First-principles data

formula & space group & system & functional & remark & substitution energy [eV] \\
\hline
cubic Laves phase CaIr₂ & - & Pt-on-Ir substitution, 1/16 substitution & PET-OMat-S (machine-learned potential) & - & -0.74 \\
Hg2SSe & P3m1 & Sb substituting for Se (site 2 of 3), 1 in 9 & PET-OMat-S (machine-learned potential) & - & 1.20 \\
TiPt3Si4 & Pm & Ge substituting for Si (site 2 of 4), 1 in 16 & DFT (PBE) & - & 0.28 \\
D022 VAl₃ & - & Ge-on-Al substitution (site 2 of 2), 1/27 substitution & optB88-vdW & doubtful: it includes the strain energy of another functional's geometry & 0.72 \\
Cu₃NbSe₄ & P4̄2m, #111 & Ta-on-Nb substitution, at a (001) biaxial strain of -3% (ordered structure's axes), site fraction 1/4 & DFT-LDA & doubtful: it includes the strain energy of another functional's geometry & 0.10 \\
ordered Rb₀.₅K₀.₅AsF₆ & P1̄, #2 & Sb-on-As substitution, 1/4 substitution & r2SCAN meta-GGA & doubtful: it includes the strain energy of another functional's geometry & -1.02 \\
ordered Li₀.₈Na₀.₂F & I4/mmm, #139 & Zn-on-Li substitution (site 1 of 2), 1/20 substitution & PBE+D3(BJ) & doubtful: it includes the strain energy of another functional's geometry & 5.17 \\
SnSi5Ge6 & P3m1 & In substituting for Sn, 1 in 4 & DFT-LDA & doubtful: it includes the strain energy of another functional's geometry & 0.05 \\
alpha-Ti₃AlC₂ & - & Si-on-C substitution, 1/16 substitution & RPBE & doubtful: it includes the strain energy of another functional's geometry & 3.55 \\
LaBC & I4mm & Lu substituting for La, 1 in 8 & PET-MAD-S 1.6 (machine-learned potential) & - & 0.20 \\
SrS2 & I4/mcm & P substituting for S, 1 in 16 & DFT-LDA & doubtful: it includes the strain energy of another functional's geometry & 2.09 \\
2H-WSe₂ & - & S-on-Se substitution, 1/16 substitution & DFT-LDA & doubtful: it includes the strain energy of another functional's geometry & -0.84 \\
Ge3Si & P-4m2 & In substituting for Si, 1 in 16 & PET-OMat-S (machine-learned potential) & - & 0.64 \\
TiSiC₂ & P3m1, #156 & vanadium-on-Ti substitution, 1/9 substitution & PET-MAD-S 1.6 (machine-learned potential) & - & 0.61 \\
NaZnSb & P4/nmm, #129 & Au-on-Zn substitution, 1/8 substitution & r2SCAN meta-GGA & - & 0.14 \\
TaSi₄C₅ & P3m1, #156 & N-on-C substitution (site 5 of 5), 1/20 substitution & DFT (PBEsol) & - & -0.94 \\